Relaxed structures from a DFT study of Si on C's site near the interface of SiO2 on the polar faces of 4H-SiC (model 3)

They can include metastable forms and reference structures, such as a clean host or a free molecule. Learned potentials proposed many of the starting structures, and made any amorphous part.

A periodic cell (C181H16O124Si239), relaxed in HSE06:
560
Lattice="10.6704 11.089 0 -11.524 11.089 0 -0.2774 0.1456 26.3739" pbc="T T T"
C 4.116 4.493 0.606
C 3.272 7.484 0.589
C 3.689 15.585 0.612
C 2.844 18.574 0.593
C 1.953 2.183 0.749
C -0.974 3.013 0.732
C 1.149 5.221 0.745
C -5.592 9.645 0.685
C 5.505 9.646 0.681
C -3.494 11.877 0.679
C 7.603 11.879 0.675
C -6.497 12.613 0.703
C 4.599 12.617 0.705
C 1.527 13.274 0.75
C -1.397 14.102 0.737
C -4.393 14.852 0.681
C 6.703 14.854 0.683
C 0.034 0.054 0.752
C -1.807 5.968 0.796
C -4.789 6.71 0.769
C 6.309 6.709 0.762
C 0.329 8.173 0.792
C -2.59 8.98 0.817
C 8.51 8.981 0.816
C -8.689 10.412 0.836
C 2.409 10.414 0.832
C -0.392 11.144 0.752
C 0.725 16.31 0.751
C -2.229 17.055 0.795
C -0.096 19.261 0.797
Si -7.813 13.838 1.236
Si 3.283 13.841 1.242
Si 0.721 3.497 1.336
Si -2.254 4.243 1.326
Si 2.861 5.739 1.263
Si -6.09 7.941 1.307
Si 5.009 7.941 1.3
Si -6.914 10.884 1.286
Si 4.184 10.887 1.283
Si -1.755 12.354 1.282
Si 9.341 12.354 1.279
Si -4.79 13.116 1.314
Si 6.307 13.117 1.314
Si 0.297 14.588 1.344
Si -2.679 15.332 1.326
Si -5.68 16.07 1.303
Si 5.416 16.071 1.31
Si 2.435 16.83 1.271
Si -3.496 18.292 1.346
Si -0.11 6.456 1.368
Si -3.073 7.205 1.353
Si 2.025 8.66 1.37
Si -0.874 9.446 1.407
Si -3.925 10.182 1.372
Si 7.173 10.185 1.367
Si -0.534 17.545 1.373
Si 1.599 19.748 1.377
Si -1.298 20.535 1.41
Si -9.902 11.634 1.624
Si 1.196 11.637 1.622
C 0.74 3.497 3.225
C -2.246 4.237 3.219
C 2.881 5.728 3.172
C -0.103 6.459 3.249
C -3.084 7.216 3.236
C -6.091 7.94 3.201
C 5.008 7.942 3.193
C -3.935 10.162 3.242
C 7.165 10.166 3.235
C -6.932 10.886 3.199
C 4.166 10.89 3.195
C -1.798 12.365 3.203
C 9.3 12.365 3.2
C -4.8 13.11 3.201
C 6.298 13.111 3.202
C -7.803 13.846 3.159
C 3.292 13.85 3.168
C 0.317 14.589 3.233
C -2.673 15.326 3.218
C -5.668 16.067 3.19
C 5.429 16.068 3.198
C 2.456 16.819 3.181
C -3.507 18.303 3.227
C 2.035 8.668 3.255
C -0.928 9.426 3.28
C -0.526 17.548 3.254
C 1.611 19.754 3.262
C -1.349 20.515 3.284
C -9.913 11.632 3.413
C 1.185 11.637 3.409
Si 2.453 3.993 3.812
Si -3.524 5.475 3.839
Si 4.582 6.214 3.82
Si -4.377 8.432 3.85
Si 6.728 8.434 3.834
Si 3.74 9.172 3.85
Si -5.227 11.386 3.847
Si 5.871 11.387 3.846
Si -3.089 13.599 3.837
Si 8.01 13.598 3.838
Si -6.092 14.344 3.817
Si 5.007 14.344 3.821
Si 2.029 15.091 3.83
Si -3.952 16.564 3.835
Si 4.154 17.304 3.833
Si 0.307 1.792 3.904
Si -0.535 4.736 3.86
Si 1.605 6.944 3.859
Si -1.374 7.696 3.88
Si -7.357 9.167 3.861
Si 0.758 9.892 3.931
Si -2.223 10.653 3.872
Si 8.878 10.653 3.87
Si -8.182 12.135 3.883
Si 2.915 12.137 3.886
Si -0.12 12.884 3.906
Si -0.962 15.826 3.861
Si 1.182 18.032 3.871
Si -1.799 18.785 3.877
Si 0.339 20.974 3.944
C 2.456 3.981 5.704
C -3.52 5.475 5.734
C 4.586 6.215 5.712
C 1.608 6.951 5.748
C -4.377 8.427 5.742
C 6.736 8.432 5.716
C 3.738 9.176 5.741
C -5.227 11.383 5.739
C 5.872 11.382 5.74
C -3.091 13.602 5.734
C 8.009 13.6 5.735
C -6.085 14.345 5.717
C 5.014 14.343 5.719
C 2.034 15.089 5.732
C -3.95 16.565 5.732
C 4.16 17.304 5.728
C 0.318 1.785 5.782
C -0.525 4.74 5.754
C -1.378 7.696 5.771
C -7.358 9.17 5.754
C 0.744 9.915 5.794
C -2.234 10.649 5.762
C 8.87 10.648 5.76
C -8.196 12.129 5.767
C 2.9 12.133 5.772
C -0.111 12.881 5.784
C -0.955 15.83 5.753
C 1.185 18.038 5.761
C -1.802 18.784 5.765
C 0.334 20.988 5.816
Si 2.88 5.695 6.328
Si 5.035 7.942 6.327
Si -4.804 13.111 6.347
Si 6.296 13.11 6.349
Si -5.663 16.074 6.347
Si 5.439 16.071 6.347
Si 0.757 3.509 6.379
Si -2.233 4.243 6.356
Si -0.093 6.465 6.39
Si -3.09 7.2 6.367
Si -6.083 7.933 6.368
Si 2.022 8.687 6.366
Si -0.959 9.419 6.408
Si -3.945 10.149 6.368
Si 7.16 10.148 6.363
Si -6.927 10.89 6.379
Si 4.169 10.891 6.383
Si -9.914 11.64 6.4
Si 1.178 11.646 6.4
Si -1.815 12.375 6.381
Si 9.286 12.372 6.38
Si -7.786 13.857 6.362
Si 3.313 13.862 6.369
Si 0.328 14.605 6.383
Si -2.663 15.334 6.355
Si 2.461 16.808 6.372
Si -0.521 17.554 6.384
Si -3.512 18.29 6.359
Si 1.615 19.756 6.407
Si -1.38 20.503 6.408
C -2.223 4.247 8.237
C 2.873 5.68 8.195
C -3.082 7.202 8.249
C 5.047 7.943 8.195
C 2.008 8.703 8.234
C 7.164 10.14 8.25
C -4.807 13.107 8.229
C 6.294 13.106 8.231
C -7.793 13.851 8.244
C 3.306 13.86 8.25
C -2.655 15.339 8.236
C -5.666 16.075 8.239
C 5.437 16.071 8.232
C -3.502 18.293 8.243
C 0.762 3.506 8.269
C -0.083 6.476 8.288
C -6.086 7.929 8.255
C -0.958 9.425 8.3
C -3.945 10.141 8.254
C -6.936 10.885 8.258
C 4.16 10.887 8.27
C -9.919 11.638 8.293
C 1.172 11.649 8.295
C -1.812 12.372 8.255
C 9.292 12.366 8.253
C 0.332 14.606 8.27
C 2.459 16.811 8.261
C -0.513 17.565 8.272
C 1.611 19.76 8.294
C -1.376 20.507 8.297
Si 3.307 7.433 8.678
Si -3.939 3.752 8.832
Si -4.371 14.842 8.833
Si 2.04 2.275 8.917
Si -0.95 2.998 8.871
Si 4.145 4.477 8.884
Si 1.186 5.228 8.913
Si -1.795 5.98 8.881
Si -4.787 6.709 8.863
Si 6.319 6.715 8.861
Si 0.328 8.207 8.946
Si -2.66 8.918 8.917
Si -5.655 9.653 8.879
Si 5.455 9.656 8.878
Si -8.639 10.397 8.912
Si 2.447 10.406 8.916
Si 10.564 11.144 8.926
Si -0.54 11.152 8.93
Si -3.519 11.871 8.858
Si 7.586 11.87 8.856
Si -6.522 12.616 8.866
Si 4.576 12.623 8.872
Si 1.61 13.377 8.917
Si -1.38 14.094 8.871
Si 3.728 15.576 8.884
Si 0.756 16.33 8.908
Si -2.217 17.069 8.876
Si 2.882 18.524 8.917
Si -0.094 19.284 8.941
Si -3.075 20.004 8.916
C -0.962 2.978 10.749
C -3.933 3.756 10.694
C -4.78 6.71 10.738
C -3.526 11.858 10.729
C 7.59 11.872 10.726
C -6.525 12.59 10.748
C -1.378 14.086 10.748
C -4.363 14.842 10.694
C -5.126 17.788 10.744
C -0.114 0.063 10.836
C 1.133 5.186 10.823
C -1.78 5.985 10.764
C -2.673 8.912 10.828
C -5.663 9.64 10.763
C 5.497 9.7 10.769
C -8.644 10.399 10.805
C 2.427 10.481 10.821
C -0.554 11.167 10.842
C 4.566 12.627 10.755
C -9.482 13.363 10.828
C 1.609 13.409 10.826
C -7.368 15.502 10.786
C 3.722 15.578 10.775
C 0.758 16.339 10.805
C -2.175 17.068 10.761
C 2.874 18.519 10.824
C -3.056 19.996 10.833
Si 3.276 7.421 10.865
C 0.267 8.24 10.878
C -0.085 19.301 10.86
Si -2.215 4.247 11.305
Si -5.221 4.984 11.296
Si -4.806 13.107 11.272
Si 6.297 13.112 11.273
Si -2.643 15.339 11.3
Si -5.651 16.072 11.302
Si 0.71 3.478 11.418
Si -3.079 7.159 11.429
Si -6.073 7.912 11.382
Si -3.962 10.142 11.38
Si 7.19 10.168 11.387
Si -6.929 10.874 11.386
Si 4.172 10.896 11.396
Si -9.919 11.637 11.435
Si 1.157 11.7 11.444
Si -1.867 12.392 11.425
Si 9.24 12.381 11.42
Si 0.305 14.625 11.406
Si -3.451 18.24 11.44
Si -0.088 6.482 11.467
Si 5.258 7.984 11.475
Si -9.044 8.693 11.484
Si -1 9.458 11.517
Si -7.754 13.814 11.47
Si 3.333 13.873 11.466
Si 2.451 16.792 11.467
Si -0.496 17.57 11.458
Si -1.367 20.528 11.511
Si 2.812 5.449 11.621
Si 1.874 8.882 11.631
C -2.182 4.261 13.129
C -5.239 4.99 13.11
C -4.814 13.089 13.08
C 6.291 13.09 13.082
C -2.62 15.351 13.12
C -5.675 16.083 13.116
C 0.709 3.509 13.307
C -6.068 7.879 13.254
C 5.076 7.9 13.34
C -3.968 10.116 13.254
C 7.154 10.118 13.265
C -6.911 10.879 13.27
C 4.192 10.89 13.282
C -9.919 11.674 13.318
C 1.165 11.698 13.332
C 9.182 12.396 13.34
C 0.276 14.625 13.286
C -0.063 6.496 13.383
C -3.073 7.111 13.353
C -9.012 8.723 13.415
C -1.921 12.403 13.353
C 3.367 13.877 13.448
C 2.442 16.771 13.422
C -0.48 17.585 13.377
C -3.482 18.199 13.372
C 2.045 8.771 13.544
C -0.963 9.477 13.483
C -7.73 13.856 13.46
C -1.365 20.555 13.473
C 2.853 5.627 13.555
Si 0.233 1.786 13.84
Si -2.814 2.661 13.845
Si -4.359 8.355 13.832
Si -5.208 11.427 13.764
Si 5.905 11.429 13.769
Si -0.199 12.909 13.845
Si -3.249 13.753 13.844
Si -0.577 4.764 13.892
Si -3.56 5.269 13.866
Si 4.645 6.143 13.886
Si 6.779 8.366 13.892
Si -8.168 12.101 13.922
Si 2.926 12.12 13.921
Si -5.878 14.391 13.878
Si 5.224 14.395 13.875
Si -1.017 15.864 13.88
Si -3.989 16.357 13.871
Si 4.208 17.228 13.853
Si -1.391 7.692 14.009
Si -7.24 9.158 13.952
Si 3.868 9.179 13.998
Si -2.337 10.674 13.994
Si 8.786 10.675 13.998
Si 1.96 15.017 14.028
Si 1.232 18.091 14.027
Si -1.794 18.779 14.014
Si 2.38 3.873 14.105
Si 1.631 6.999 14.076
Si -10.287 9.988 14.059
Si 0.766 10.034 14.13
C -3.933 3.735 15.088
C -4.363 14.822 15.087
O 0.064 1.819 15.45
O -5.088 11.653 15.379
O 6.032 11.657 15.384
O -0.849 4.85 15.527
O 4.918 5.957 15.491
H -1.41 7.656 15.49
O -4.391 8.25 15.456
O 6.783 8.292 15.517
O -8.122 11.923 15.546
O 2.976 11.924 15.543
O -0.344 13 15.456
O -1.339 15.943 15.508
O 4.421 17.019 15.464
H -1.799 18.755 15.496
O -6.867 9.136 15.582
O 4.267 9.15 15.624
O -2.656 10.689 15.626
O 8.47 10.707 15.632
O 2.024 3.56 15.719
O 1.709 7.181 15.717
O -10.08 10.218 15.706
O 1.618 14.761 15.66
O 1.366 18.303 15.661
O 0.927 10.324 15.767
H -3.93 3.729 16.172
H -4.359 14.816 16.171
Si -4.004 11.105 16.443
Si 0.964 2.586 16.539
Si -5.547 8.737 16.477
Si 5.596 8.763 16.515
Si 7.123 11.128 16.451
Si 0.581 13.787 16.514
Si -9.136 11.23 16.595
Si 1.938 11.304 16.616
Si -0.564 4.861 17.117
Si 4.758 6.067 17.083
Si -1.027 16.013 17.091
Si 4.273 17.129 17.059
Si 1.437 17.868 17.218
Si 1.868 6.731 17.262
O -4.806 9.946 17.262
O 6.32 9.986 17.294
O 1.285 12.607 17.344
O -9.871 12.475 17.352
O -0.064 3.371 17.508
O 3.222 5.909 17.485
O -5.885 7.523 17.487
O 5.269 7.545 17.523
O -3.632 12.287 17.459
O 7.488 12.32 17.458
O -0.426 14.569 17.506
O 0.139 17.015 17.469
O 2.739 16.97 17.48
O 0.663 5.761 17.573
O -8.364 10.523 17.811
O 2.679 10.561 17.827
O 5.064 15.939 17.789
O -5.986 15.959 17.809
O -1.748 5.513 18.013
O -2.206 16.613 18.03
O 1.812 7.834 18.44
O 1.407 18.95 18.419
Si -3.918 12.744 18.957
Si 7.18 12.768 18.957
O -4.47 14.259 19.015
O 6.609 14.276 19.012
Si -5.775 15.191 19.211
Si 5.29 15.19 19.2
Si -1.474 6.271 19.445
O -0.592 7.646 19.44
Si -8.503 10.538 19.424
Si 2.569 10.537 19.439
O -1.004 18.754 19.435
Si -1.897 17.385 19.451
O -7.037 14.27 19.63
O 4.038 14.258 19.628
Si 0.905 8.214 19.737
O -4.992 11.766 19.686
O 6.109 11.781 19.68
Si 0.497 19.319 19.721
O -9.926 9.839 19.838
O -2.52 12.663 19.77
O 8.572 12.696 19.78
O -7.255 9.626 19.926
O 3.829 9.623 19.91
O 1.155 9.822 19.855
O -2.932 6.68 19.984
O -3.343 17.805 20.014
O -8.444 12.038 20.05
O 2.628 12.028 20.084
O -5.127 5.226 20.327
O -5.509 16.304 20.347
O -0.705 5.172 20.368
O -1.115 16.286 20.364
O -5.214 7.875 20.516
O 5.866 7.865 20.516
Si -4.326 6.553 20.777
Si -7.665 13.276 20.756
Si 3.42 13.272 20.765
Si -4.744 17.653 20.791
Si -6.312 8.941 21.044
Si 4.771 8.94 21.033
O 1.349 7.62 21.187
O 0.949 18.724 21.17
Si -5.238 11.693 21.296
Si 5.856 11.694 21.288
Si -2.459 12.762 21.375
Si 8.632 12.765 21.386
O 5.583 10.164 21.734
O -6.491 12.634 21.669
O 4.605 12.635 21.666
O -8.59 14.148 21.745
O -1.657 3.164 21.832
Si -0.739 4.483 21.825
O -5.504 10.165 21.752
O 2.506 14.149 21.759
O -2.076 14.257 21.794
Si -1.163 15.579 21.813
O 3.802 8.148 22.042
O -1.401 11.728 22.008
O 9.693 11.724 22.004
O -3.913 12.333 21.97
O 7.179 12.323 21.974
O 2.803 5.707 22.097
O -7.274 8.138 22.051
O 2.374 16.798 22.098
O -3.975 6.37 22.349
Si 2.47 7.281 22.305
Si 2.053 18.374 22.301
O 0.708 4.147 22.428
O 0.277 15.242 22.43
O -4.406 17.484 22.367
Si 2.306 4.259 22.618
Si 1.876 15.352 22.625
O -1.454 5.528 22.804
O -1.891 16.614 22.794
O -2.339 9.627 23.275
O 8.763 9.623 23.275
Si -2.847 5.985 23.428
Si -3.273 17.079 23.433
Si -1.595 11.054 23.455
Si 9.503 11.053 23.453
O 2.027 7.597 23.867
O 1.603 18.69 23.863
O -11.224 11.041 24.123
O -0.127 11.04 24.123
O 2.71 4.188 24.2
O 2.277 15.285 24.208
O -2.438 7.269 24.298
O -2.853 18.357 24.308
Si -3.032 8.734 24.431
Si -3.451 19.822 24.434
O -3.356 4.918 24.498
O -4.637 8.628 24.535
O 6.467 8.628 24.537
O -2.504 11.907 24.471
O 8.592 11.907 24.466
O -3.78 16.007 24.5
O -6.252 15.203 24.621
O 4.84 15.204 24.625
O -7.128 9.106 24.699
O 3.974 9.101 24.694
O -5.143 11.107 24.685
O 5.954 11.107 24.68
O -4.374 13.519 24.674
O 6.719 13.521 24.674
O 4.08 6.397 24.766
O 3.652 17.489 24.771
Si 3.914 4.815 25.111
Si -7.922 7.729 25.058
Si 3.178 7.726 25.056
Si 3.484 15.908 25.117
Si -5.708 9.675 25.206
Si 5.392 9.674 25.203
Si -3.934 12.08 25.202
Si 7.162 12.081 25.197
Si -4.772 14.962 25.204
Si 6.323 14.964 25.205
Si -10.704 11.486 25.574
Si 0.394 11.489 25.573
O 1.363 1.966 25.724
O 0.935 13.059 25.724
O -2.549 9.411 25.807
O 8.556 9.415 25.808
O -9.357 10.554 25.803
O 1.743 10.559 25.799
H -1.221 3.182 26.009
H 0.816 5.36 26.022
H -5.048 6.856 26.048
H 6.051 6.856 26.042
H -6.764 12.738 25.979
H 4.33 12.748 25.981
H -1.64 14.271 26.014
H 0.394 16.448 26.028
H -2.057 6.132 26.081
H 0.049 8.329 26.069
H -2.472 17.216 26.08
H -0.374 19.418 26.074
